Calculated properties

Within MACE-MPA-0 (machine-learned potential), Ir4Pt5 (space group I4/mmm, no. 139) is found to have a lowest ω_opt(Γ) (< 0 if imaginary) of 96.49 cm-1. Al3B2As5 (space group Imm2, no. 44) was studied in PET-OMat-S+D3(BJ) (machine-learned potential), where its lowest ω_opt(Γ) (< 0 if imaginary) equals 74.92 cm-1. Within DFT (PBEsol), Cu2RhSe4 (space group P2/m, no. 10) is found to have a lowest ω_opt(Γ) (< 0 if imaginary) of 71.22 cm-1. SrLa4Ag5 (space group P4/mmm, no. 123) was studied in PET-MAD-S 1.6 (machine-learned potential), where its lowest ω_opt(Γ) (< 0 if imaginary) equals 25.09 cm-1. Within PET-MAD-S 1.6 (machine-learned potential), YScAs (space group P4/nmm, no. 129) is found to have a lowest ω_opt(Γ) (< 0 if imaginary) of 115.9 cm-1. Mg2CdZnO4 (space group P3m1, no. 156) was studied in DFT (PBEsol), where its lowest ω_opt(Γ) (< 0 if imaginary) equals 49.15 cm-1. Within DFT (r2SCAN), BaCaHgBi2 (space group Cmc21, no. 36) is found to have a lowest ω_opt(Γ) (< 0 if imaginary) of 28.09 cm-1. Within MACE-MPA-0 (machine-learned potential), Sr2PtI (space group P21/m) is found to have a lowest ω_opt(Γ) (< 0 if imaginary) of 35.90 cm-1. Within DFT (PBEsol), Co3Zn (space group P4/mmm, no. 123) is found to have a lowest ω_opt(Γ) (< 0 if imaginary) of 144.8 cm-1. Within DFT (PBEsol), SrAc2S2H4 (space group I4/mmm, no. 139) is found to have a lowest ω_opt(Γ) (< 0 if imaginary) of 58.16 cm-1. Within DFT (PBEsol), Mg3In2Ga (space group Cmmm, no. 65) is found to have a lowest ω_opt(Γ) (< 0 if imaginary) of 57.20 cm-1. Within DFT (PBEsol), La3FeGa3Ge2 (space group P-62m, no. 189) is found to have a lowest ω_opt(Γ) (< 0 if imaginary) of 73.74 cm-1. CdHg2ZnS4 (space group I-42m, no. 121) was studied in DFT (PBEsol), where its lowest ω_opt(Γ) (< 0 if imaginary) equals 33.68 cm-1. Within PET-OMat-S (machine-learned potential), ScTiSi (space group P4/nmm) is found to have a lowest ω_opt(Γ) (< 0 if imaginary) of 153.8 cm-1. Within PET-MAD-S 1.6 (machine-learned potential), Ba2La4As3N2 (space group I4/mmm, no. 139) is found to have a lowest ω_opt(Γ) (< 0 if imaginary) of 30.10 cm-1. Within DFT (PBEsol), Li2MgZnN2 (space group R3m, no. 160) is found to have a lowest ω_opt(Γ) (< 0 if imaginary) of 199.5 cm-1. Within PET-OMat-S (machine-learned potential), CdSnZn2Te4 (space group C2/m) is found to have a lowest ω_opt(Γ) (< 0 if imaginary) of 26.39 cm-1. YPt2Al (space group R-3m, no. 166) was studied in DFT (PBEsol), where its lowest ω_opt(Γ) (< 0 if imaginary) equals 111.1 cm-1. LaAgF4 (space group P4/mmm) was studied in PET-MAD-S 1.6 (machine-learned potential), where its lowest ω_opt(Γ) (< 0 if imaginary) equals 78.33 cm-1. Within DFT (PBEsol), SrAgCu2Sb2 (space group P-3m1, no. 164) is found to have a lowest ω_opt(Γ) (< 0 if imaginary) of 67.51 cm-1. Within PET-OMat-S (machine-learned potential), Mg3ZnAl (space group C2/m, no. 12) is found to have a lowest ω_opt(Γ) (< 0 if imaginary) of 55.31 cm-1. Sc2Pt4AlGe (space group Amm2, no. 38) was studied in MACE-MPA-0 (machine-learned potential), where its lowest ω_opt(Γ) (< 0 if imaginary) equals 64.62 cm-1. Within DFT (PBEsol), In2TeS4 (space group I4/m, no. 87) is found to have a lowest ω_opt(Γ) (< 0 if imaginary) of 56.89 cm-1. BiAlTe3 (space group P21/m) was studied in DFT (PBEsol), where its lowest ω_opt(Γ) (< 0 if imaginary) equals 22.12 cm-1. Within PET-MAD-S 1.6 (machine-learned potential), YScGa (space group Pnma) is found to have a lowest ω_opt(Γ) (< 0 if imaginary) of 98.88 cm-1. Within SevenNet-l3i5 (machine-learned potential), Ti4Nb4Ir (space group I4/mmm, no. 139) is found to have a lowest ω_opt(Γ) (< 0 if imaginary) of 69.17 cm-1. Within MACE-MPA-0 (machine-learned potential), ZrPd2Cu (space group Pmmn, no. 59) is found to have a lowest ω_opt(Γ) (< 0 if imaginary) of 90.94 cm-1. Within PET-OMat-S (machine-learned potential), Cs2NaFeH6 (space group P-3m1, no. 164) is found to have a lowest ω_opt(Γ) (< 0 if imaginary) of 58.65 cm-1. Mg2Cd3Se2Te3 (space group Imm2, no. 44) was studied in DFT (PBEsol), where its lowest ω_opt(Γ) (< 0 if imaginary) equals 29.31 cm-1. PbSn5Te6 (space group C2/m, no. 12) was studied in DFT (PBEsol), where its lowest ω_opt(Γ) (< 0 if imaginary) equals 32.62 cm-1. Within DFT (PBEsol), RbZnP (space group P63/mmc, no. 194) is found to have a lowest ω_opt(Γ) (< 0 if imaginary) of 55.14 cm-1. Within DFT (PBEsol), Sr2Mn2SnO8 (space group C2/m, no. 12) is found to have a lowest ω_opt(Γ) (< 0 if imaginary) of 135.8 cm-1.